At the r2SCAN+rVV10 level, the ligand transfer F* + HCl → Cl* + HF, which hands Cl to a top Al atom (originally bonded to 2 O and 2 F) on amorphous Al$_{2}$O$_{3}$ (7.2 F nm⁻²) (periodic surface cell, 1.11 nm² in area) (remark: one patch of a glass that a learned potential made; the surface is metastable, as it has a lower form) shows a r(Cl–Al) for the newly formed bond, product of 2.08 Å.
According to r2SCAN+rVV10, the ligand transfer F* + AlCl(CH3)2 → Cl* + AlF(CH3)2, which hands Cl to a top Al atom (originally bonded to 5 F) on amorphous AlF$_{3}$ (periodic surface cell, 1.39 nm² in area) (remark: one site of one small amorphous model) has a r(Cl–Al) for the newly formed bond, product of 2.08 Å.